Calculated properties

Calculations on BaLaNO in R3m (+0.5% biaxial strain in the (10-10) plane) with MACE-MPA-0 (machine-learned potential) yield a volume of 20.1 Å³ per atom.
Calculations on CaZn3Ga in I4mm with WC (remark: doubtful: it includes the strain energy of another functional's geometry) yield a formation energy of -0.31 eV per atom.